First-principles data

formula	symmetry	system	method	remark	result
amorphous Si<sub>3</sub>N<sub>4</sub>, surface groups: 4.3 NH<sub>2</sub>/nm² + 4.3 NH/nm²	-	RuO4 adsorbed on a full inhibitor layer of 1,2,4-triazole (bound by triazole + NH2* → C2H2N3* + NH3; 3.4 per nm²), supercell area of 1.16 nm²	r2SCAN+rVV10	one patch of a glass that a learned potential made; the slab has a lower form	shortest distance from the molecule's O to the surface's Si 2.80 Å; height of the precursor's Ru above the undisturbed layer's top heavy atom -0.6 Å; net Bader charge of the adsorbed molecule -0.09 e
polar orthorhombic (Pca21) Hf0.5Zr0.5O2 with Ce on 6.25% of the cation sites	-	(001) film at -2% biaxial strain, one quasi-random Hf15Zr15Ce2O64 cell, uniform polarization reversal with oxygen crossing the cation planes, through Pbcm	GGA-PBEsol	the same calculation in r2SCAN+rVV10 missed its lab check; real films switch at far lower fields	intrinsic coercive field from the path's steepest slope (forward) 18.4 MV/cm; intrinsic coercive field from the path's steepest slope (backward) 18.3 MV/cm
pristine Cu(111)	-	C atom (bonded to 2 H and 2 C) of intact adsorbed EtCOOH, surface coverage 1.14 nm⁻²	r2SCAN ΔSCF on r2SCAN+rVV10 geometries	not checked against measurements	initial-state part of the C 1s shift (relative to C bonded to 2 H and 2 C in gaseous EtCOOH, after adding the adsorbate-free surface's work function) 1.12 eV
surface step WBr₅* + SiH₃* → WBr₄* + SiH₃Br* on the silicon-terminated (112) face of tetragonal WSi₂	-	-	rev-vdW-DF2	further bonds break past the saddle	W-Br distance in the transition state (breaking bond) 3.35 Å; Br-Si distance in the transition state (forming bond) 3.49 Å; magnitude of the transition state's imaginary frequency (rigid slab) 38 cm-1; net Bader charge on the adsorbate in the transition state -1.75 e; zero-point correction to the forward barrier -0.01 eV
clean amorphous HfO<sub>2</sub> surface	-	etch step *OH + *OH → *O + H2O(g) (H2O forming from OH and a neighbouring OH; once the site has reacted with 2 HCl), cell area 1.19 nm²	RPBE//r2SCAN+rVV10	not checked against measurements; a better way to the gas may need less; one patch of a glass that a learned potential made; the initial surface may have a lower form	overall barrier (largest rise from any state to a later one, desorption included) 1.31 eV
alpha-quartz SiO2	P3221	P on Si's site next to interstitial H, charge 0, C1 symmetry	RPBE at r2SCAN's lattice	-	bond length P-H (at the defect) 1.406 Å
initially bare Si(100), with buckled dimers (p(2×2)), after adsorbing 8.5 Br per nm²	-	removal of one surface atom as SiBr4(g), 1.18 nm² cell	rev-vdW-DF2//r2SCAN+rVV10	not checked against measurements; a rebuilt layer, which a real surface needn't reach; an upper bound	removal energy (at the easiest site found, with any ligands taken from the surface) 2.10 eV
amorphous indium-gallium oxide (1:1 In:Ga)	-	Ga atom (with a share of the trapped electrons; neighbours O at 1.86, 1.91 and 1.93 Å; nearest metal Ga at 2.43 Å; 2.97 Å from the defect) at interstitial H (charge -1; as a hydroxyl; nearest metals Ga at 2.4 Å, In at 2.6 Å, Ga at 2.9 Å, Ga at 3.0 Å and Ga at 3.1 Å)	LAK on r2SCAN geometries	such values missed their lab check; a learned potential made the glass; metals trap two of the electrons, and in HSE06 such forms are almost never as stable as charge +1; includes a lasting rearrangement of the glass; the sign means little, as η is near 1	quadrupole coupling C_Q of ⁷¹Ga -17.8 MHz; field-gradient asymmetry η 0.99